Calculated properties

At the PBEsol on r²SCAN geometries level, vacancy-mediated Rh diffusion in TiTaN$_2$ (I4$_1$/amd, #141) (atomically ordered alloy, impurity substituting for nitrogen and paired with a vacant nitrogen site) (remark: the same calculation in r2SCAN missed its lab check; diffusion in real samples may be far faster) shows an activation energy of diffusion with equilibrium vacancies, referenced to N$_2$ of 4.68 eV.
According to HSE06//r²SCAN+rVV10, the removal of one surface atom as SiI2(g) on Si(100) slab with I surface coverage of 10.2 atoms per square nanometre, built from the bare p(2×2) surface with buckled dimers (1.18 nm² surface cell) (remark: not checked against measurements; a rebuilt layer, which a real surface needn't reach; an upper bound) has a ΔE$_{removal}$ at the most favorable site found, with any ligands drawn from the surface of 0.50 eV.
According to r²SCAN, PtCoO2 (R-3m) (delafossite structure, in shear on (0001) along [01-10], other stresses relaxed) has a true stress in shear at 1.4% strain of 1.18 GPa, a true stress in shear at 3.5% strain of 2.99 GPa, a true stress in shear at 7% strain of 6.03 GPa, a true stress in shear at 10.5% strain of 9.18 GPa, a true stress in shear at 14% strain of 12.5 GPa and a true stress in shear at 17.5% strain of 15.9 GPa.
At the r²SCAN+rVV10 level, the band of the Mo-Cl stretch of Cl bonded to Mo (one mode per cell) at the reacting site before the step MoO2Cl* → MoO2* + Cl* (earlier: MoO2Cl2 dissociates at its bond to Cl) on bare Rh(111) surface (cell area 1.0 nm²) (remark: not checked against measurements) shows a surface-normal component of the infrared intensity per cell of 41 km/mol.
At the HSE06 (relaxed in HSE06) level, N on O's site in amorphous In-Ga-Zn oxide (In:Ga:Zn = 1:4:1) (at an O site originally bonded to Ga at 1.85 Å, Ga at 1.91 Å, Ga at 2.01 Å) (remark: a learned potential made the glass; not checked against measurements, and a related check on crystals missed; one site in one model; includes a lasting rearrangement of the glass) shows an incorporation energy of ½N$_2$ into the O vacancy (initial charge 0, final charge -1, Fermi energy at the CBM, negative if exothermic) of -0.60 eV and an incorporation energy of ½N$_2$ into the O vacancy (initial charge +2, final charge -1, Fermi energy at the CBM, negative if exothermic) of -0.73 eV.
At the rev-vdW-DF2 level, Al(CH3CH(CH2)CH3)2(acac) adsorbed on Al/Cu-terminated η2-CuAl(001) (axes b < c < a) (acac: acetylacetonate) shows an adsorption-induced change in zero-point energy of -0.02 eV, a total net Bader charge summed over the adsorbate atoms of -1.71 e, a work-function difference between the surface with and without the adsorbate, one adsorbate per 1.48 nm² of -0.22 eV and a highest-frequency harmonic mode of the adsorbate of 3055 cm-1.
According to r²SCAN+rVV10, a C atom (bonded to N and 3 C) of intact adsorbed tBuNH2 on pristine Cu(111) (adsorbate coverage of 1.14 per nm²) has a bond distance R(C–N) of 1.50 Å, a length of the shortest carbon–carbon bond of 1.52 Å, a max. C-C bond distance of 1.53 Å and a height above the topmost non-hydrogen atom of the adsorbate-free surface of 3.4 Å.
At the LAK with a full core hole on r²SCAN geometries level, an O atom (neighbours Ga at 1.92 Å (which has 4 O), Zn at 1.96 Å (4 O), Zn at 2.03 Å (3 O), Zn at 2.15 Å (5 O); 2.89 Å from the defect) at an O vacancy (charge 0; the missing O was bonded to 1 Ga and 2 Zn; nearest metals Ga at 1.5 Å, Zn at 1.7 Å, Zn at 2.2 Å, Zn at 3.1 Å and Zn at 3.2 Å) in a-In–Ga–Zn–O with cation ratio In:Ga:Zn = 1:1:4 (remark: such values missed their lab check; a learned potential made the glass) shows an O K-edge XANES onset shift (same atom, with defect minus without) of -0.38 eV and an O K-edge XANES centroid shift (same atom, with defect minus without) of 0.14 eV.
According to HSE, Te$_\text{As}$–Ga$_\text{As}$ in cubic GaAs (charge 0, spin 1/2, about Cs symmetry, nucleus: Ga with 3 As at 2.45 to 2.47 Å and 1 Ga at 2.56 Å, 2.56 Å from the atom with the most spin) (remark: the isotropic part lacks core polarization) has a Fermi contact term for ⁶⁹Ga of 470 MHz and a dipolar hyperfine coupling T(⁶⁹Ga) (A∥ = A$_{iso}$ + 2T) of 70.4 MHz.
At the r²SCAN level, an O atom (of a hydroxyl; neighbours Zn at 2.01 Å (which has 4 O), Zn at 2.08 Å (4 O), Zn at 2.14 Å (5 O); H at 0.974 Å; 0.97 Å from the defect) at interstitial H (charge +1; as a hydroxyl; nearest metals Zn at 2.5 Å, Zn at 2.5 Å, Zn at 2.5 Å, Zn at 2.6 Å and Zn at 2.8 Å) in a-In–Ga–Zn–O with cation ratio In:Ga:Zn = 5:1:6 (remark: such values missed their lab check; a learned potential made the glass; includes a lasting rearrangement of the glass) shows a ¹⁷O NMR quadrupolar coupling parameter C_Q of -5.52 MHz and an EFG asymmetry parameter η of 0.17.
At the LAK on r²SCAN+rVV10 geometries level, 2H-MoTe$_2$ (P63/mmc) substitutionally doped with phosphorus to 2.6×10²⁰ cm⁻³ (1% of the tellurium sites) (layered bulk, neutral dopants in a periodic supercell, undoped r2SCAN+rVV10 lattice parameters, without SOC) (remark: not checked against measurements) shows a valence-band velocity renormalisation factor relative to the pristine band, unfolded, at one hole per dopant of 0.87, a retained spectral weight of the unfolded valence band at the energy corresponding to one hole per dopant of 67 %, a P character of the VB at the one-hole-per-dopant Fermi level of 3.5 % and a valence-band projection onto the replaced host atom prior to doping, at the Fermi level of one hole per dopant of 0.3 %.
At the rev-vdW-DF2 level, the band of the O-H stretch of weakly hydrogen-bonded OH bonded to Si (one mode per cell) at the reacting site after the step O-Ru(C5H5)(CO)2* + H2O → O-Ru(OH)(CO)2* + CpH (earlier: RuCpEt(CO)2 binds at O-H and loses Et as C2H6) on α-cristobalite SiO$_2$(101) with a single-silanol density of 4.9 nm⁻² (cell area 1.6 nm²) (remark: not checked against measurements; the product may have lower forms) shows a surface-normal component of the infrared intensity per cell of 10 km/mol.
According to DD-r²SCAN, Al on Ge's site in α-quartz GeO2 (P3121) (net spin 1 μB at charge 0 and 0 μB at charge -1) (remark: such values missed their lab check) has an emission FWHM at 0 K for electron capture in charge state 0 of 0.65 eV.
According to r²SCAN, an O atom (of a hydroxyl; neighbours Ga at 1.88 Å (which has 3 O), Ga at 1.96 Å (5 O); H at 0.987 Å; 0.99 Å from the defect) at interstitial H (charge -1; as a hydroxyl; nearest metals Zn at 2.4 Å, Ga at 2.5 Å, Ga at 2.5 Å, Ga at 2.6 Å and Zn at 3.3 Å) in a-In–Ga–Zn–O with cation ratio In:Ga:Zn = 2:1:3 (remark: such values missed their lab check; a learned potential made the glass; metals trap two of the electrons, and in HSE06 such forms are almost never as stable as charge +1; includes a lasting rearrangement of the glass) has a ¹⁷O NMR quadrupolar coupling parameter C_Q of 6.86 MHz and an EFG asymmetry parameter η of 0.49.
At the HSE06 ΔSCF on r²SCAN+rVV10 geometries level, a surface O atom (bonded to H and 3 La; 0.5 Å above the adsorbate-free surface's top heavy atom) beside reacted HF (split into F (on La) and H (on O)) on adsorbate-free hexagonal La$_2$O$_3$(0001) (adsorbate coverage of 0.83 per nm²) (remark: its lab check passed, but had no case like this; other products may be lower; a little less sure, as it converged slowly) shows an O 1s core ionization energy (relative to the vacuum level of the surface with no adsorbate, calibrated using one experimental peak) of 535.88 eV.
At the HSE level, Mn$_\text{i}$ in 2H-WSe$_2$ (P6$_3$/mmc, #194) (μ$_i$ = μ$_i$(pure element) for every species) (remark: a lower state may be missing; a hybrid suits this metal reservoir poorly; not checked against measurements) shows an E$_{form}$ at the VBM (q = +2) of -0.18 eV.
According to HSE06 on r²SCAN geometries, an O atom (bonded to 4 In; 2.50 Å from the defect) at an O vacancy with one H 6.0 Å away (charge -1; as H on metal; the missing O was bonded to 1 In and 2 Ga; the metals nearest to the vacant site are In at 2.0 Å, Zn at 2.3 Å, Ga at 2.5 Å, Ga at 3.0 Å and In at 3.1 Å) in a-In–Ga–Zn–O with cation ratio In:Ga:Zn = 2:3:1 (remark: such values missed their lab check; a learned potential made the glass; it may ionize in a larger cell; metals trap two of the electrons, and in HSE06 such forms are almost never as stable as charge +1) has a ¹⁷O NMR quadrupolar coupling parameter C_Q of 2.12 MHz.
At the r²SCAN level, Hg$_\text{Ge}$ in Ge-I (ground-state structure at each charge state q) shows a V$_{rel}$ (q = -1, E$_F$ = VBM) of 10.6 Å³, a charge-state -1 relaxation volume, Fermi level pinned to the conduction band edge of 3.1 Å³, a ∂E^f/∂ε$_{biax}$, (001) plane, tensile ε > 0, q = -1, E$_F$ = VBM of -62 meV/%, a minimum ∂E$_{form}$/∂ε over orientations, uniaxial tension along [110] with lateral relaxation, charge state -1, Fermi level at E$_v$ of -56 meV/% and a formation energy change per unit tensile strain under [110] uniaxial stress, highest value over orientations, q = -1, E$_F$ at the valence band maximum of -5 meV/%.
At the TASK level, Hf on Si's site near the interface of HfO2 on Si(001) (1.3 Å into the Si from interface 2, the lower (001) face of Si against HfO2, at a site bonded to 4 Si) (remark: one site in one model; one charge is only metastable; includes a wider rearrangement of the stack) shows an ε(0/-1) − E$_{VBM}$, Si of 1.20 eV and an ε(0/-2) − E$_{VBM}$, Si of 1.07 eV.
At the GGA-PBEsol level, Ag diffusion along the coincidence interface of Cu(111) with Ti(0001) (matched at 4:3 surface cells, rotated by 30°, Ti strained by -0.6% and -0.6%) (remark: the same calculation in r2SCAN missed its lab check; an idealized interface) shows an Ag_Cu–V_Cu pair migration barrier along [-101] of 0.80 eV and an Ag_Cu–V_Cu pair migration barrier along [1-21] of 0.80 eV.
At the HSE level, an added N atom (bonded to 1 N at 1.09 Å; 1.0 Å into the amorphous Al2O3 from the interface) at an O vacancy with 2 N in place of 2 O beside it (charge +4; 0.9 Å into the amorphous Al2O3 from the interface) in a stack of amorphous Al2O3 on bixbyite In2O3(001) (remark: one small model of the interface; includes a wider rearrangement of the stack; atoms move off their sites) shows an IAO partial charge on N in the ground state of 0.06 e.
According to transition-state theory on r²SCAN+rVV10, a single Ni adatom at an A step (with a square microfacet) of Ir(111) (remark: this method missed its lab check on barriers; functionals disagree on its spin) has a single-path rate of adatom descent at the step via the hopping mechanism at 25 °C of 610000 s⁻¹, a single-path rate of adatom descent at the step via the hopping mechanism at 100 °C of 1.4e+07 s⁻¹, a single-path rate of adatom descent at the step via the hopping mechanism at 250 °C of 4.7e+08 s⁻¹ and a single-path rate of adatom descent at the step via the hopping mechanism at 400 °C of 3.3e+09 s⁻¹.
According to HSE06 ΔSCF on r²SCAN+rVV10 geometries, a C atom (in C6H6N; bonded to H and 2 C, and to Zr of the surface) of the adsorbed product of the step OH* + aniline → NHPh* + H2O on OH-terminated m-ZrO$_2$(-111) (4.5 bridging OH nm⁻²) (adsorbate coverage of 0.75 per nm²) (remark: not checked against measurements; the product may have lower forms) has a core-level C 1s binding-energy shift (relative to C bonded to H and 2 C in gaseous aniline, C-C 1.39 to 1.40 Å) of -1.40 eV.
At the rev-vdW-DF2 level, an ordered monolayer of the phosphonic acid C6H6F9O3P (R-PO(OH)2 → RPO3H* + ½ H2, R = 1H,1H,2H,2H-perfluorohexyl) on pristine Al(111) (remark: not checked against measurements; a thicker slab binds a little more weakly; a small difference, which magnifies errors) shows a grafting energy per additional molecule between grafting densities of 2.42 and 2.90 nm⁻² (negative = favourable) of -2.8 eV and a grafting energy per additional molecule between grafting densities of 2.90 and 3.63 nm⁻² (negative = favourable) of -3.4 eV.